DFT results

- a-HfO2/a-InGaZn4O7 interface with a nearby oxygen vacancy, 1.8 Å into the amorphous HfO2 from interface 1: TASK (remark: one site in one model; shallow levels aren't counted; the defect moves or rebonds away from this site; a lower structure may be missing) stable charge across the gap of amorphous InGaZn4O7 2 e